First-principles data

crystal & space group & system & theory & result \\
\hline
cubic SiGe(110)/cubic AgCl(110) interface & - & - & r2SCAN+rVV10 & work of separation 1.54 J/m²; shortest distance across 2.17 Å; interface dipole -0.374 eV \\
YAl$_{2}$Si$_{2}$ & P$\bar{3}$m1 & (10$\bar{1}$3) surface & r²SCAN & surface energy 0.89 J/m2 \\